First-principles data

Task: estimate the PBEsol result for the (10-10) face of GaF3 (R-3c, rhombohedral) (thickness t = 5.8 Å).
Answer: electron affinity 5.60 eV

Task: estimate the TASK result for the (1 0 0) face of K2S3 (Cmc2_1, orthorhombic) (thickness t = 14.3 Å).
Answer: electron affinity 2.36 eV

Q: What does TM give for an isolated sheet of SnGeSe2 (P2_1/c, monoclinic) (1 monolayer)?
A: The electron affinity is 3.32 eV.

Q: What does LDA give for a sheet of AgNCO (P21/m) (3 layers)?
A: The electron affinity is 4.64 eV.

Task: estimate the HISS+SOC result for the (010) surface of Lu2ZrO5 (Cmcm) (10.9 Å film).
Answer: electron affinity 2.98 eV

Q: What does r²SCAN give for a (100) film of TiGeO4 (about 9 Å thick (on the ordered crystal's own axes), with Sn for the outermost Ti)?
A: The electron affinity is 4.59 eV.

Task: estimate the GAM result for the (110) surface of SrScCuTe3 (Cmcm) (8.0 Å film).
Answer: electron affinity 3.40 eV

Q: What does HSE06 give for the (11-20) surface of LiInSe2 (R-3m) (11.7 Å film)?
A: The electron affinity is 3.90 eV.

Q: What does HSE06 give for an isolated sheet of Ge2STe (Pmc2_1, orthorhombic) (1 monolayer)?
A: The electron affinity is 3.22 eV.

Q: What does PBEsol give for the (1 0 0) face of Ba2InO3Cl (P4/nmm, tetragonal) (thickness t = 8.4 Å)?
A: The electron affinity is 3.19 eV.

Task: estimate the r2SCAN+D4 result for an isolated sheet of Bi2S2Se (R-3m, rhombohedral) (1 monolayer).
Answer: electron affinity 5.18 eV

Task: estimate the r2SCAN+D3(BJ)-ATM result for the (11-20) surface of YScCS (R3m) (8.9 Å film).
Answer: electron affinity 3.11 eV

Task: estimate the LDA result for a sheet of TlCuS (P4/nmm) (1 layer).
Answer: electron affinity 2.96 eV

Q: What does AM05 give for the (100) surface of YBiSe (P4/nmm) (4.2 Å film)?
A: The electron affinity is 3.73 eV.

Q: What does rev-vdW-DF2 give for an isolated sheet of BaBi2O4 (C2/m, monoclinic) (1 monolayer)?
A: The electron affinity is 1.51 eV.

Q: What does HSE06+D3 give for an isolated sheet of In8TeS2Se5 (Pm, monoclinic) (N = 2 layers) (remark: doubtful)?
A: The electron affinity is 4.14 eV.